Calculations on a manganese substitutional on zirconium in monoclinic zirconium oxide (P21/c) (charge +1, spin 2, about C1 symmetry, nucleus: Mn with 6 O at 1.83 to 2.05 Å, part of the defect and with the most spin) with PBEsol on HSE06 geometries (remark: not checked against measurements) yield a manganese-55 quadrupolar coupling constant of 16.3 MHz.
With HSE06, we obtain for Al on Ga's site next to Mn on Ga's site in wurtzite GaN (P63mc) (charge +1, spin 3/2, about C1 symmetry, nucleus: Mn with 4 N at 1.87 to 1.93 Å, part of the defect and with the most spin) (remark: not checked against measurements; the sign means little, as η is near 1) a manganese-55 quadrupolar coupling constant of 71.5 MHz and an EFG asymmetry (Vxx − Vyy)/Vzz of 0.98.
Calculations on a manganese substitutional on boron in cubic boron nitride (charge +2, spin 1, about Td symmetry, nucleus: Mn with 4 N at 1.73 Å, part of the defect and with the most spin) with r2SCAN on HSE06 geometries (remark: not checked against measurements) yield a manganese-55 quadrupolar coupling constant of 0.00 MHz.